Relaxed structures from a DFT study of CH3 adsorbed on Al/Co-terminated CoAl(110) precovered with 14.3 Al per nm²

They can include metastable forms and reference structures, such as a clean host or a free molecule. Learned potentials proposed many of the starting structures, and made any amorphous part.

A slab (Al45CCo32H3), relaxed in rev-vdW-DF2 with the first 32 atoms held:
81
Lattice="9.8332 0 0 -3.2777 9.2708 0 0 0 25" pbc="T T F"
Al 0 0 6
Co 2.458 0 6
Al 4.917 0 6
Co 7.375 0 6
Co -0.819 2.318 6
Al 1.639 2.318 6
Co 4.097 2.318 6
Al 6.555 2.318 6
Al -1.639 4.635 6
Co 0.819 4.635 6
Al 3.278 4.635 6
Co 5.736 4.635 6
Co -2.458 6.953 6
Al 0 6.953 6
Co 2.458 6.953 6
Al 4.917 6.953 6
Co 0.819 1.159 8.007
Al 3.278 1.159 8.007
Co 5.736 1.159 8.007
Al 8.194 1.159 8.007
Al 0 3.477 8.007
Co 2.458 3.477 8.007
Al 4.917 3.477 8.007
Co 7.375 3.477 8.007
Co -0.819 5.794 8.007
Al 1.639 5.794 8.007
Co 4.097 5.794 8.007
Al 6.555 5.794 8.007
Al -1.639 8.112 8.007
Co 0.819 8.112 8.007
Al 3.278 8.112 8.007
Co 5.736 8.112 8.007
Co -0.819 2.318 9.978
Al 1.643 2.311 10.015
Co 4.097 2.318 10.012
Al 6.551 2.324 10.015
Co 0.818 4.641 9.999
Al 3.276 4.637 10.026
Co 5.733 4.641 10.01
Al 8.184 4.639 10.017
Co -2.458 6.953 10.016
Al -0.002 6.955 10.025
Co 2.458 6.953 10.012
Al 4.918 6.951 10.025
Al -3.268 9.267 10.017
Co -0.816 9.265 10.01
Al 1.641 9.269 10.026
Co 4.098 9.266 9.999
Al 8.211 1.178 11.947
Al -0.016 3.457 11.947
Al 3.279 1.153 12.017
Al 4.915 3.483 12.017
Al 1.627 5.799 12.029
Al 3.289 8.107 12.03
Co 0.847 1.136 12.055
Co 5.75 1.169 12.058
Co 2.445 3.467 12.058
Co 7.348 3.499 12.054
Co -0.819 5.78 12.061
Co 4.104 5.794 12.06
Al 6.57 5.81 12.054
Al -1.653 8.096 12.054
Co 0.812 8.113 12.061
Co 5.736 8.126 12.062
Al 3.114 4.683 14.037
Al 1.803 9.224 14.037
Al 9.571 0.172 14.07
Al 6.855 2.103 14.073
Al 1.339 2.535 14.075
Al -1.378 4.462 14.069
Al -0.047 6.875 14.084
Al 4.962 7.03 14.083
Al 2.389 0.08 14.561
Al 4.097 2.318 14.566
Al 5.805 4.557 14.565
Al 2.458 6.953 15.026
Al -0.818 2.316 15.686
C -0.816 2.314 17.659
H 0.051 1.759 18.049
H 8.105 1.84 18.053
H -0.768 3.341 18.052

A slab (Al45CCo32H3), relaxed in rev-vdW-DF2 with the first 32 atoms held:
81
Lattice="9.8332 0 0 -3.2777 9.2708 0 0 0 25" pbc="T T F"
Al 0 0 6
Co 2.458 0 6
Al 4.917 0 6
Co 7.375 0 6
Co -0.819 2.318 6
Al 1.639 2.318 6
Co 4.097 2.318 6
Al 6.555 2.318 6
Al -1.639 4.635 6
Co 0.819 4.635 6
Al 3.278 4.635 6
Co 5.736 4.635 6
Co -2.458 6.953 6
Al 0 6.953 6
Co 2.458 6.953 6
Al 4.917 6.953 6
Co 0.819 1.159 8.007
Al 3.278 1.159 8.007
Co 5.736 1.159 8.007
Al 8.194 1.159 8.007
Al 0 3.477 8.007
Co 2.458 3.477 8.007
Al 4.917 3.477 8.007
Co 7.375 3.477 8.007
Co -0.819 5.794 8.007
Al 1.639 5.794 8.007
Co 4.097 5.794 8.007
Al 6.555 5.794 8.007
Al -1.639 8.112 8.007
Co 0.819 8.112 8.007
Al 3.278 8.112 8.007
Co 5.736 8.112 8.007
Al 0.005 0.002 10.019
Co 2.459 0.001 10.012
Co -0.819 2.318 10.016
Al 1.632 2.312 10.01
Co 4.097 2.318 9.997
Al 6.562 2.323 10.009
Co 0.812 4.64 10.005
Al 3.281 4.644 10.009
Co 5.735 4.635 10.011
Al 8.189 4.633 10.018
Al 4.916 6.948 10.018
Co -2.458 6.953 10.009
Al 0 6.959 10.019
Co 2.458 6.953 10.016
Al 1.635 9.263 10.01
Co 4.104 9.266 10.005
Co 5.756 1.145 11.978
Al 3.293 1.18 12.03
Al 8.201 1.152 12.04
Al -0.006 3.483 12.04
Co 2.438 3.491 11.978
Al 4.903 3.457 12.03
Co -0.826 5.798 12.033
Al 1.63 5.798 12.04
Al 6.559 5.8 12.038
Al -1.644 8.105 12.038
Al 3.285 8.109 12.04
Co 5.741 8.107 12.032
Co 0.835 1.153 12.067
Co 7.361 3.482 12.064
Co 4.106 5.783 12.064
Co 0.809 8.125 12.067
Al 5.033 0.059 14.02
Al 6.54 2.194 14.017
Al 1.655 2.447 14.02
Al 3.165 4.58 14.016
Al -1.56 4.688 14.059
Al -0.025 6.856 14.06
Al 4.94 7.045 14.058
Al 6.472 9.215 14.059
Al 2.467 0.013 14.666
Al 5.727 4.623 14.686
Al -0.818 2.317 14.883
Al 2.457 6.955 14.883
Al 4.094 2.315 15.46
C 4.093 2.328 17.441
H 3.515 1.48 17.842
H 5.119 2.254 17.834
H 3.642 3.256 17.825
